Computed values

1. gas-phase reaction [TaH5]2 → 2 TaH5: CCSD(T)//PBE0-D3(BJ) (remark: not checked against measurements) dissociation enthalpy at 298 K 308.1 kJ/mol
2. gas-phase reaction Nb2Br10 → 2 NbBr5: RPBE//PBE0-D3(BJ) (remark: not checked against measurements) dissociation enthalpy at 298 K -35.5 kJ/mol
3. gas-phase reaction [RhCl(PF3)2]2 → 2 RhCl(PF3)2: CCSD(T)//PBE0-D3(BJ) (remark: not checked against measurements) dissociation enthalpy at 298 K 238.5 kJ/mol
4. gas-phase reaction [B(NHMe)3]2 → 2 B(NHMe)3: r2SCAN-D4//PBE0-D3(BJ) (remark: not checked against measurements; the dimer is a loose pair) dissociation enthalpy at 298 K 17.2 kJ/mol
5. gas-phase reaction [ScMe3]2 → 2 ScMe3: CCSD(T)//PBE0-D3(BJ) (remark: not checked against measurements) dissociation enthalpy at 298 K 239.6 kJ/mol
6. gas-phase reaction [GaH2(OH)]2 → 2 GaH2(OH): ωB97M(2)//PBE0-D3(BJ) (remark: not checked against measurements) dissociation enthalpy at 298 K 178.6 kJ/mol
7. gas-phase reaction [Sr(acac)2]2 → 2 Sr(acac)2, acac: acetylacetonato: ωB97M-V//PBE0-D3(BJ) (remark: not checked against measurements) dissociation enthalpy at 298 K 176.0 kJ/mol, Gibbs energy of reaction at 298 K and 1 bar 122 kJ/mol, Gibbs energy of reaction at 500 K and 1 bar 82 kJ/mol, Gibbs energy of reaction at 700 K and 1 bar 43 kJ/mol
8. gas-phase reaction W2O2F8 → 2 WOF4: PBE0-D3(BJ) (remark: not checked against measurements) dissociation enthalpy at 298 K 44.9 kJ/mol, reaction entropy at 298 K and 1 bar 172 J/(mol K)
9. gas-phase reaction [Sb(OEt)3]2 → 2 Sb(OEt)3: ωB97M(2)//PBE0-D3(BJ) (remark: not checked against measurements) dissociation enthalpy at 298 K 63.1 kJ/mol
10. the gas-phase reaction Al2(CH3)6 → 2 Al(CH3)3: PBE0-D3(BJ) (remark: not checked against measurements) dissociation enthalpy at 298 K 97.1 kJ/mol, reaction entropy at 298 K and 1 bar 214 J/(mol K)
11. gas-phase reaction [Al(NMe2)3]2 → 2 Al(NMe2)3: ωB97M-V//PBE0-D3(BJ) (remark: not checked against measurements) dissociation enthalpy at 298 K 203.2 kJ/mol, Gibbs energy of reaction at 298 K and 1 bar 141 kJ/mol, Gibbs energy of reaction at 500 K and 1 bar 99 kJ/mol, Gibbs energy of reaction at 700 K and 1 bar 58 kJ/mol
12. gas-phase reaction [GaMe2(OH)]2 → 2 GaMe2(OH): PBE0-D3(BJ) (remark: not checked against measurements) dissociation enthalpy at 298 K 171.5 kJ/mol, reaction entropy at 298 K and 1 bar 210 J/(mol K)
13. the gas-phase reaction [InH2(NH2)]2 → 2 InH2(NH2): ωB97M-V//PBE0-D3(BJ) (remark: not checked against measurements) dissociation enthalpy at 298 K 206.1 kJ/mol, Gibbs energy of reaction at 298 K and 1 bar 147 kJ/mol, Gibbs energy of reaction at 500 K and 1 bar 107 kJ/mol, Gibbs energy of reaction at 700 K and 1 bar 67 kJ/mol
14. gas-phase reaction [V(NMe2)4]2 → 2 V(NMe2)4: r2SCAN-D4//PBE0-D3(BJ) (remark: not checked against measurements; a ground state's spin is unsure; the dimer is a loose pair) dissociation enthalpy at 298 K 16.1 kJ/mol
15. gas-phase reaction [GaEt3]2 → 2 GaEt3: ωB97M(2)//PBE0-D3(BJ) (remark: the dimer is a loose pair) dissociation enthalpy at 298 K 25.7 kJ/mol
16. gas-phase reaction [ZnH(vinyl)]2 → 2 ZnH(vinyl): CCSD(T)//PBE0-D3(BJ) (remark: not checked against measurements) dissociation enthalpy at 298 K 46.3 kJ/mol